formula; space group; case; method; result
AgCaYF6; P3; -; r2SCAN; "lowest zone-center optical phonon frequency (negative if imaginary) 14.33 cm-1; one-third of the trace of the high-frequency dielectric tensor 2.658; n_avg (long-wavelength limit, mean over directions) 1.630; birefringence Δn (ne − no) 0.019"
Ta4FeCo; I422; -; SevenNet-0 (machine-learned potential); lowest zone-center optical phonon frequency (negative if imaginary) 81.18 cm-1
SrLa2S2F4; I4/mmm; +1% isotropic strain within the (001) plane; HSE06; lowest zone-center optical phonon frequency (negative if imaginary) 71.10 cm-1
Y2SbTe; R-3m; -; PBEsol; "lowest zone-center optical phonon frequency (negative if imaginary) 119.2 cm-1; basal-plane resistivity due to electron-phonon scattering at 300 K 20.51 micro-ohm cm; phonon contribution to the c-axis resistivity at 300 K 21.69 micro-ohm cm; electron-phonon coupling constant λ 0.300; conduction-electron mean free path at 300 K 8.793 nm"
RbAsH2; Imm2; -; r2SCAN; lowest zone-center optical phonon frequency (negative if imaginary) 67.34 cm-1
Ba4ClF7; Pm; -; PBEsol; "lowest zone-center optical phonon frequency (negative if imaginary) 35.35 cm-1; one-third of the trace of the high-frequency dielectric tensor 2.606; n_avg (long-wavelength limit, mean over directions) 1.614"
Li2CrOCl5; Cm; -; PET-OMat-S (machine-learned potential); lowest zone-center optical phonon frequency (negative if imaginary) 40.92 cm-1
TaNi2Al; Fm-3m; +1% isotropic strain within the (001) plane; PBEsol; lowest zone-center optical phonon frequency (negative if imaginary) 123.3 cm-1
CoAu2AgIn; P3m1; -; PBEsol; lowest zone-center optical phonon frequency (negative if imaginary) 63.64 cm-1
In2SeBr4; I4/mmm; -; rev-vdW-DF2; lowest zone-center optical phonon frequency (negative if imaginary) 20.26 cm-1
TiTa2Nb5; I4/mmm; -; PBEsol; "lowest zone-center optical phonon frequency (negative if imaginary) 96.28 cm-1; basal-plane resistivity due to electron-phonon scattering at 300 K 25.88 micro-ohm cm; phonon contribution to the c-axis resistivity at 300 K 26.31 micro-ohm cm; electron-phonon coupling constant λ 1.244; conduction-electron mean free path at 300 K 2.103 nm"
L12 Ni3Fe; Pm-3m; -3% uniaxial strain along [110]; PBEsol; lowest zone-center optical phonon frequency (negative if imaginary) 203.5 cm-1